compound; symmetry; functional; result
Hf3Y2O9; P-1, no. 2; HSE06; "calculated minimum direct band gap 5.79 eV; calculated SOC-corrected band gap 5.76 eV"
Sc2PSe; P4/mmm, no. 123; r²SCAN; "rms Fermi velocity 7.00 10⁵ m/s; a-axis plasma frequency 4.79 eV; unscreened plasma frequency along b 4.79 eV; c-axis plasma frequency 4.96 eV"